First-principles data

Pb3CdSSe3 [P4mm, tetragonal]
functional: DFT-r2SCAN
remark: doubtful: the gap is so narrow that the bands may be crossed or inverted
calculated bandgap: 0.13 eV

Be2CuScTe4 [I-42m, tetragonal]
functional: DFT (LDA)
hole conductivity effective mass (directional harmonic mean): 0.655 mₑ